r²SCAN predicts that tetragonal Ga6CoCa in P4/mmm, #123 has a Bader volume averaged over Ca sites of 14.3 Å3, a Bader volume averaged over Co sites of 14.4 Å3 and a Bader volume averaged over Ga sites of 18.6 Å3.
r²SCAN predicts that Sr2Bi4Ti5O18 in P1 has a Bader volume averaged over Sr sites of 15.3 Å3, a Bader volume averaged over Bi sites of 18.1 Å3, a Bader volume averaged over Ti sites of 7.0 Å3 and a Bader volume averaged over O sites of 12.8 Å3.
r²SCAN predicts that tetragonal Al2Ni4TaSc in P4/mmm, #123 has a Bader volume averaged over Sc sites of 9.9 Å3, a Bader volume averaged over Ta sites of 13.4 Å3, a Bader volume averaged over Ni sites of 16.6 Å3 and a Bader volume averaged over Al sites of 8.5 Å3.
r²SCAN predicts that CaCo2C2 in I4/mmm has a Bader volume averaged over Ca sites of 12.5 Å3, a Bader volume averaged over Co sites of 9.5 Å3 and a Bader volume averaged over C sites of 12.5 Å3.
r2SCAN+rVV10 gives monoclinic CHN5O2 in P21, #4 a Bader volume averaged over C sites of 5.7 Å3, a Bader volume averaged over H sites of 2.2 Å3, a Bader volume averaged over O sites of 15.4 Å3 and a Bader volume averaged over N sites of 11.4 Å3.
r²SCAN gives hexagonal ReZrSi in P-62m, #189 a Bader volume averaged over Zr sites of 12.6 Å3, a Bader volume averaged over Re sites of 20.1 Å3 and a Bader volume averaged over Si sites of 15.4 Å3.
r2SCAN+rVV10 predicts that orthorhombic PaO2Br in Cmcm, #63 has a Bader volume averaged over Pa sites of 16.4 Å3, a Bader volume averaged over O sites of 15.2 Å3 and a Bader volume averaged over Br sites of 38.4 Å3.
r2SCAN+rVV10 predicts that rhombohedral PaAc2KSe6 in R3, #146 has a Bader volume averaged over K sites of 21.1 Å3, a Bader volume averaged over Ac sites of 27.4 Å3, a Bader volume averaged over Pa sites of 20.2 Å3 and a Bader volume averaged over Se sites of 40.9 Å3.
r2SCAN+U gives triclinic IrCuCaO5 in P-1, #2 a Bader volume averaged over Ca sites of 11.6 Å3, a Bader volume averaged over Cu sites of 10.0 Å3, a Bader volume averaged over Ir sites of 10.7 Å3 and a Bader volume averaged over O sites of 12.5 Å3.
r²SCAN predicts that Hf8Rh3Ag in P4/mmm has a Bader volume averaged over Hf sites of 17.2 Å3, a Bader volume averaged over Rh sites of 22.0 Å3 and a Bader volume averaged over Ag sites of 23.2 Å3.
r²SCAN predicts that orthorhombic Al5Pt3Sr2 in Ibam, #72 has a Bader volume averaged over Sr sites of 17.8 Å3, a Bader volume averaged over Pt sites of 34.9 Å3 and a Bader volume averaged over Al sites of 11.6 Å3.
r²SCAN gives cubic ordered Hf0.5Ti0.5Rh in Fm-3m, #225 a Bader volume averaged over Hf sites of 12.8 Å3, a Bader volume averaged over Ti sites of 10.0 Å3 and a Bader volume averaged over Rh sites of 20.6 Å3.